First-principles data

compound; symmetry; case; lab value; theory; remark; result
triclinic In₃Au₆Bi₂Sb; P1, no. 1; -; -; r2SCAN; -; mean separation ⟨d⟩ between bismuth and its 6 closest neighbors 2.956 angstrom
SrCa3O4; P-43m; -; -; MACE-MPA-0 (machine-learned potential); -; E_f -2.86 eV atom⁻¹
tetragonal MgCuP; P4/nmm, no. 129; -; -; LDA; -; K0 107 GPa
tetragonal SrCa₂Au₃; P4/mmm, no. 123; on the lattice of SrCa2Zn3; -; HSE06; -; calculated VBM–CBM gap 0.00 eV
orthorhombic Au₂AgZn; Cmmm, no. 65; -; -; PBEsol; -; "lowest optical-branch frequency at the BZ center (negative for an imaginary mode) 21.68 1/cm; electron-phonon coupling strength λ 0.508; 300 K electron mean free path 10.76 nm"
monoclinic TlInTi₂O₇; C2, no. 5; -; -; N12; -; average electron effective mass 1.16 m₀
orthorhombic aluminium niobate (AlNbO₄); P2₁2₁2, no. 18; -; -; evGW0@r²SCAN; -; calculated VBM–CBM gap 4.10 eV
MgSn; Pm-3m; -; -; r2SCAN; -; "mean density of states in a window of roughly ±0.2 eV centred on EF 0.460 states/eV per atom; isotropically averaged Drude plasma energy 10.69 eV; (ρλ)_avg over directions 6.893 10⁻¹⁶ Ω m²"
tetragonal Ba₂BeN₂; I4/mmm, no. 139; -1.5% uniaxial strain along [100]; -; PBEsol+D3(BJ); without LO-TO splitting; highest-frequency Γ mode without LO–TO splitting 1215 1/cm
wurtzite-derived Mg₂SbN₃; -; -; -; PBEsol; -; "relative permittivity εr (electronic contribution, averaged over directions) 5.585; orientationally averaged refractive index in the long-wavelength limit 2.363"
monoclinic Se₂Te; C2, no. 5; -; -; rVV10; doubtful: it relaxed to a cell whose proportions differ from the given one's by over 8%; volume per atom 29.4 Å³/atom
rhombohedral Ga₅N₂PAs₂; R3m, no. 160; -; -; PBEsol; -; E_f -0.15 eV atom⁻¹
BaSn2S3; I4/mmm; -; -; PBEsol; -; median energy of optical transitions 2.195 eV
Sr2CrNbO6; C2/m; -; -; r²SCAN+rVV10; "not the ground state; doubtful: it includes the strain energy of another functional's geometry"; E_f -3.15 eV atom⁻¹
tetragonal Pt₅Rh; P4/mmm, no. 123; -; -; LAK; -; mean density of states in a window of roughly ±0.2 eV centred on EF 1.823 states/eV per atom
monoclinic GaB₃As₂PSb; Cm, no. 8; -; -; r2SCAN; -; "mass density 5.132 g/cc; average nearest-neighbour interatomic distance 2.131 angstrom; lattice parameter a 7.203 angstrom; unit cell dimension b 7.178 angstrom; lattice parameter c 5.066 angstrom; β (conventional cell) 90.46 °"
YSc2InN4; Pmm2; -2% biaxial strain in the (010) plane; -; SCAN0; -; calculated smallest valence-to-conduction band gap at the same k-point 2.870 eV
Al2SeS; R3m; -; -; PBEsol+D3; -; volume per atom 22.6 Å³/atom
tetragonal CdInAlTe₄; I4̄, no. 82; -; -; PBEsol; -; lowest optical-branch frequency at the BZ center (negative for an imaginary mode) 48.51 1/cm
orthorhombic scandium(III) selenide (Sc₂Se₃); Immm, no. 71; +1% uniaxial strain along [010], other dimensions held; unstrained Sc2Se3 (Fddd): band gap 2.13 eV; revM06; -; calculated VBM–CBM gap 3.06 eV
ScCl3; R-3; -; -; PET-OMAD-S+D3(BJ) (machine-learned potential); -; highest zone-center phonon frequency of the computed cell 357.0 1/cm
tetragonal ZrRhAl₅; P4/mmm, no. 123; -; -; PBEsol; -; volume per atom 16.7 Å³/atom
half-Heusler MgPtSb; F-43m; +1% biaxial strain in the (110) plane, other dimensions held; -; r2SCAN; -; "average nearest-neighbour interatomic distance 2.739 angstrom; minimum distance from Sb to its nearest neighbors 2.739 angstrom; longest Sb bond length in the first coordination shell 2.747 angstrom"
wurtzite magnesium telluride; -; +1.5% biaxial strain in the (0001) plane; unstrained MgTe (β, wurtzite, P63mc): band gap 3.49 eV (direct); HSE06; -; calculated VBM–CBM gap 3.12 eV